DFT results

a-InGaZnO (In:Ga:Zn = 1:2:1), Ga atom (bonded to 4 O; 3.29 Å from the defect) at interstitial H (charge +1; as a hydroxyl; nearest metals Ga at 2.4 Å, Ga at 2.4 Å, Zn at 2.6 Å, Zn at 2.7 Å and In at 2.8 Å)
functional: r2SCAN
remark: not checked against measurements; a learned potential made the glass; without the cell's charged background, about 0.2 eV higher per unit of positive charge; with the core hole its sign may differ
initial-state Ga 1s binding-energy shift (relative to its element's mean in the defect-free film): 0.33 eV
initial-state Ga 1s binding-energy shift (relative to the same atom without the defect): 0.02 eV

a-InGaZnO (In:Ga:Zn = 1:1:2), Ga atom (bonded to 4 O and 1 H; to 4 O without the defect; 1.78 Å from the defect) at an O vacancy with one H 3.1 Å away (charge -1; as H on metal; the missing O was bonded to 2 Ga and 1 Zn; the metals nearest to the vacant site are In at 1.8 Å, Zn at 2.1 Å, Ga at 2.7 Å, In at 3.0 Å and Ga at 3.1 Å)
functional: r2SCAN
remark: not checked against measurements; a learned potential made the glass; it may ionize in a larger cell; metals trap two of the electrons, and in HSE06 such forms are almost never as stable as charge +1; without the cell's charged background, about 0.2 eV higher per unit of positive charge; with the core hole its sign may differ
initial-state Ga 1s binding-energy shift (relative to its element's mean in the defect-free film): 0.30 eV
initial-state Ga 1s binding-energy shift (relative to the same atom without the defect): 0.11 eV

a-InGaZnO (In:Ga:Zn = 2:3:1), Ga atom (bonded to 5 O; to 6 O without the defect; 2.31 Å from the defect) at an O vacancy holding one H (charge -1; as H on metal; the missing O was bonded to 2 In and 2 Ga; nearest metals In at 1.6 Å, In at 2.1 Å, Ga at 2.2 Å, Ga at 2.3 Å and Zn at 3.4 Å)
functional: r2SCAN
remark: not checked against measurements; a learned potential made the glass; metals trap two of the electrons, and in HSE06 such forms are almost never as stable as charge +1; without the cell's charged background, about 0.2 eV higher per unit of positive charge; with the core hole its sign may differ
initial-state Ga 1s binding-energy shift (relative to its element's mean in the defect-free film): -0.18 eV
initial-state Ga 1s binding-energy shift (relative to the same atom without the defect): 0.15 eV

Ga-Zn-O in the amorphous phase (Ga:Zn at. ratio 1:1), Ga atom (bonded to 4 O; 3.54 Å from the defect) at an O vacancy holding one H (charge -1; as H on metal; the missing O was bonded to 2 Ga and 1 Zn; nearest metals Zn at 1.7 Å, Ga at 1.7 Å, Ga at 2.1 Å, Zn at 3.4 Å and Ga at 3.5 Å)
functional: r2SCAN
remark: not checked against measurements; a learned potential made the glass; metals trap two of the electrons; without the cell's charged background, about 0.2 eV higher per unit of positive charge; with the core hole its sign may differ
initial-state Ga 1s binding-energy shift (relative to its element's mean in the defect-free film): 0.03 eV
initial-state Ga 1s binding-energy shift (relative to the same atom without the defect): -0.03 eV

low-density a-InGaZnO4 (ρ = 4.75 g/cm³), Ga atom (bonded to 4 O; 3.22 Å from the defect) at an O vacancy holding two H (charge 0; as two H on metals; the missing O was bonded to 2 In, 1 Ga and 1 Zn; nearest metals In at 2.0 Å, Ga at 2.3 Å, Zn at 2.6 Å, In at 2.6 Å and Zn at 3.5 Å)
functional: r2SCAN
remark: not checked against measurements; a learned potential made the glass; includes a lasting rearrangement of the glass; with the core hole its sign may differ
initial-state Ga 1s binding-energy shift (relative to its element's mean in the defect-free film): -0.18 eV
initial-state Ga 1s binding-energy shift (relative to the same atom without the defect): 0.26 eV

amorphous-phase Ga2O3, Ga atom (bonded to 4 O; 3.36 Å from the defect) at interstitial H (charge -1; as a hydroxyl; nearest metals Ga at 2.4 Å, Ga at 2.6 Å, Ga at 3.0 Å, Ga at 3.4 Å and Ga at 3.4 Å)
functional: r2SCAN
remark: not checked against measurements; a learned potential made the glass; metals trap two of the electrons; includes a lasting rearrangement of the glass; without the cell's charged background, about 0.2 eV higher per unit of positive charge; with the core hole its sign may differ
initial-state Ga 1s binding-energy shift (relative to its element's mean in the defect-free film): -0.29 eV
initial-state Ga 1s binding-energy shift (relative to the same atom without the defect): -0.01 eV

Ga-Zn-O in the amorphous phase (Ga:Zn at. ratio 2:1), Ga atom (bonded to 4 O; 3.19 Å from the defect) at interstitial H (charge -1; as H on metal; nearest metals Ga at 1.5 Å, Ga at 2.5 Å, Ga at 2.8 Å, Ga at 3.0 Å and Ga at 3.1 Å)
functional: r2SCAN
remark: not checked against measurements; a learned potential made the glass; usually not the lowest form at this charge; without the cell's charged background, about 0.2 eV higher per unit of positive charge; with the core hole its sign may differ
initial-state Ga 1s binding-energy shift (relative to its element's mean in the defect-free film): 0.10 eV
initial-state Ga 1s binding-energy shift (relative to the same atom without the defect): 0.07 eV

a-InGaZnO (In:Ga:Zn = 3:1:1), Ga atom (bonded to 6 O; to 5 O without the defect; 3.98 Å from the defect) at an O vacancy with one H 2.2 Å away (charge -1; as H on metal; the missing O was bonded to 4 In; the metals nearest to the vacant site are In at 1.8 Å, In at 2.0 Å, In at 2.4 Å, In at 2.6 Å and In at 3.7 Å)
functional: r2SCAN
remark: not checked against measurements; a learned potential made the glass; it may ionize in a larger cell; metals trap two of the electrons, and in HSE06 such forms are almost never as stable as charge +1; without the cell's charged background, about 0.2 eV higher per unit of positive charge; with the core hole its sign may differ
initial-state Ga 1s binding-energy shift (relative to its element's mean in the defect-free film): 0.01 eV
initial-state Ga 1s binding-energy shift (relative to the same atom without the defect): -0.09 eV

amorphous In-Ga oxide (In:Ga = 1:2), Ga atom (bonded to 4 O; 2.99 Å from the defect) at interstitial H (charge +1; as a hydroxyl; nearest metals Ga at 2.5 Å, In at 2.9 Å, In at 2.9 Å, Ga at 3.0 Å and Ga at 3.2 Å)
functional: r2SCAN
remark: not checked against measurements; a learned potential made the glass; the structure isn't a minimum in HSE06; without the cell's charged background, about 0.2 eV higher per unit of positive charge; with the core hole its sign may differ
initial-state Ga 1s binding-energy shift (relative to its element's mean in the defect-free film): -0.16 eV
initial-state Ga 1s binding-energy shift (relative to the same atom without the defect): -0.02 eV

a-InGaZnO (In:Ga:Zn = 10:1:1), Ga atom (bonded to 5 O; 2.84 Å from the defect) at an O vacancy holding one H (charge +1; as H on metal; the missing O was bonded to 2 Ga and 1 Zn; nearest metals Ga at 1.8 Å, Zn at 1.9 Å, Ga at 2.8 Å, Ga at 3.2 Å and In at 3.5 Å)
functional: r2SCAN
remark: not checked against measurements; a learned potential made the glass; without the cell's charged background, about 0.2 eV higher per unit of positive charge; with the core hole its sign may differ
initial-state Ga 1s binding-energy shift (relative to its element's mean in the defect-free film): 0.06 eV
initial-state Ga 1s binding-energy shift (relative to the same atom without the defect): -0.09 eV

amorphous In-Ga-Zn oxide (In:Ga:Zn = 1:4:1), Ga atom (bonded to 4 O; 3.21 Å from the defect) at interstitial H (charge -1; as H on metal; nearest metals In at 1.8 Å, In at 3.0 Å, Ga at 3.1 Å, Ga at 3.2 Å and Ga at 3.2 Å)
functional: r2SCAN
remark: not checked against measurements; a learned potential made the glass; usually not the lowest form at this charge; includes a lasting rearrangement of the glass; without the cell's charged background, about 0.2 eV higher per unit of positive charge; with the core hole its sign may differ
initial-state Ga 1s binding-energy shift (relative to its element's mean in the defect-free film): 0.25 eV
initial-state Ga 1s binding-energy shift (relative to the same atom without the defect): 0.24 eV

amorphous In-Ga-Zn oxide (In:Ga:Zn = 5:1:6), Ga atom (bonded to 4 O; 3.09 Å from the defect) at interstitial H (charge -1; as a hydroxyl; nearest metals In at 2.6 Å, In at 2.6 Å, In at 2.6 Å, Ga at 2.7 Å and Zn at 2.9 Å)
functional: r2SCAN
remark: not checked against measurements; a learned potential made the glass; it may ionize in a larger cell; metals trap two of the electrons, and in HSE06 such forms are almost never as stable as charge +1; includes a lasting rearrangement of the glass; without the cell's charged background, about 0.2 eV higher per unit of positive charge; with the core hole its sign may differ
initial-state Ga 1s binding-energy shift (relative to its element's mean in the defect-free film): 0.44 eV
initial-state Ga 1s binding-energy shift (relative to the same atom without the defect): 0.40 eV

a-InGaZnO (In:Ga:Zn = 1:3:6), Ga atom (bonded to 4 O; 3.81 Å from the defect) at interstitial H (charge -1; as a hydroxyl; nearest metals Ga at 2.5 Å, Zn at 2.7 Å, Ga at 2.8 Å, Zn at 2.9 Å and In at 2.9 Å)
functional: r2SCAN
remark: not checked against measurements; a learned potential made the glass; metals trap two of the electrons, and in HSE06 such forms are almost never as stable as charge +1; includes a lasting rearrangement of the glass; without the cell's charged background, about 0.2 eV higher per unit of positive charge; with the core hole its sign may differ
initial-state Ga 1s binding-energy shift (relative to its element's mean in the defect-free film): 0.24 eV
initial-state Ga 1s binding-energy shift (relative to the same atom without the defect): 0.17 eV

amorphous In-Ga-Zn oxide (In:Ga:Zn = 1:3:2), Ga atom (bonded to 4 O; 2.95 Å from the defect) at an O vacancy (charge +2; the missing O was bonded to 2 Ga and 1 Zn; nearest metals Ga at 2.0 Å, Zn at 2.2 Å, Ga at 2.2 Å, Ga at 2.9 Å and Ga at 2.9 Å)
functional: r2SCAN
remark: not checked against measurements; a learned potential made the glass; without the cell's charged background, about 0.2 eV higher per unit of positive charge; with the core hole its sign may differ
initial-state Ga 1s binding-energy shift (relative to its element's mean in the defect-free film): 0.32 eV
initial-state Ga 1s binding-energy shift (relative to the same atom without the defect): 0.18 eV

a-InGaZnO (In:Ga:Zn = 2:1:3), Ga atom (bonded to 4 O; 3.67 Å from the defect) at an O vacancy holding one H (charge +1; as H on metal; the missing O was bonded to 2 In and 2 Zn; nearest metals Zn at 2.0 Å, In at 2.3 Å, In at 2.3 Å, Zn at 3.0 Å and Zn at 3.1 Å)
functional: r2SCAN
remark: not checked against measurements; a learned potential made the glass; without the cell's charged background, about 0.2 eV higher per unit of positive charge; with the core hole its sign may differ
initial-state Ga 1s binding-energy shift (relative to its element's mean in the defect-free film): -0.02 eV
initial-state Ga 1s binding-energy shift (relative to the same atom without the defect): 0.08 eV

Ga-Zn-O in the amorphous phase (Ga:Zn at. ratio 5:1), Ga atom (bonded to 5 O; 3.94 Å from the defect) at an O vacancy with one H 3.9 Å away (charge -1; as H on metal; the missing O was bonded to 2 Ga and 2 Zn; the metals nearest to the vacant site are Ga at 1.4 Å, Ga at 1.7 Å, Ga at 2.1 Å, Ga at 3.0 Å and Ga at 3.6 Å)
functional: r2SCAN
remark: not checked against measurements; a learned potential made the glass; metals trap two of the electrons; without the cell's charged background, about 0.2 eV higher per unit of positive charge; with the core hole its sign may differ
initial-state Ga 1s binding-energy shift (relative to its element's mean in the defect-free film): -0.15 eV
initial-state Ga 1s binding-energy shift (relative to the same atom without the defect): -0.01 eV

In-Ga-O in the amorphous phase (In:Ga at. ratio 1:5), Ga atom (bonded to 4 O; 2.40 Å from the defect) at interstitial H (charge +1; as a hydroxyl; nearest metals Ga at 2.4 Å, In at 2.6 Å, Ga at 2.7 Å, Ga at 2.9 Å and Ga at 3.0 Å)
functional: r2SCAN
remark: not checked against measurements; a learned potential made the glass; without the cell's charged background, about 0.2 eV higher per unit of positive charge; with the core hole its sign may differ
initial-state Ga 1s binding-energy shift (relative to its element's mean in the defect-free film): 0.40 eV
initial-state Ga 1s binding-energy shift (relative to the same atom without the defect): 0.19 eV

amorphous In-Ga oxide (In:Ga = 2:1), Ga atom (bonded to 4 O; 2.94 Å from the defect) at an O vacancy holding one H (charge -1; as H on metal; the missing O was bonded to 4 In; nearest metals In at 2.1 Å, In at 2.2 Å, In at 2.3 Å, In at 2.4 Å and Ga at 2.7 Å)
functional: r2SCAN
remark: not checked against measurements; a learned potential made the glass; it may ionize in a larger cell; metals trap two of the electrons, and in HSE06 such forms are almost never as stable as charge +1; without the cell's charged background, about 0.2 eV higher per unit of positive charge; with the core hole its sign may differ
initial-state Ga 1s binding-energy shift (relative to its element's mean in the defect-free film): 0.27 eV
initial-state Ga 1s binding-energy shift (relative to the same atom without the defect): 0.06 eV

Ga-Zn-O in the amorphous phase (Ga:Zn at. ratio 1:2), Ga atom (bonded to 4 O; 1.92 Å from the defect) at an O vacancy (charge +2; the missing O was bonded to 1 Ga and 2 Zn; nearest metals Ga at 1.9 Å, Zn at 2.6 Å, Zn at 3.0 Å, Ga at 3.0 Å and Zn at 3.6 Å)
functional: r2SCAN
remark: not checked against measurements; a learned potential made the glass; without the cell's charged background, about 0.2 eV higher per unit of positive charge; with the core hole its sign may differ
initial-state Ga 1s binding-energy shift (relative to its element's mean in the defect-free film): -0.35 eV
initial-state Ga 1s binding-energy shift (relative to the same atom without the defect): -0.28 eV

amorphous In-Ga oxide (In:Ga = 3:1), Ga atom (neighbours O at 1.87, 1.87, 1.94, 1.99 and 2.07 Å; nearest metal In at 3.20 Å), defect-free, quenched sample 5
functional: r2SCAN
remark: not checked against measurements; a learned potential made the glass
initial-state Ga 1s binding-energy shift (relative to its element's mean in the defect-free film): 0.21 eV

In-Ga-O in the amorphous phase (In:Ga at. ratio 1:1), Ga atom (bonded to 5 O; 3.81 Å from the defect) at an O vacancy (charge 0; the missing O was bonded to 3 Ga; nearest metals Ga at 1.4 Å, Ga at 1.9 Å, Ga at 2.3 Å, In at 3.4 Å and Ga at 3.7 Å)
functional: r2SCAN
remark: not checked against measurements; a learned potential made the glass; with the core hole its sign may differ
initial-state Ga 1s binding-energy shift (relative to its element's mean in the defect-free film): -0.17 eV
initial-state Ga 1s binding-energy shift (relative to the same atom without the defect): 0.06 eV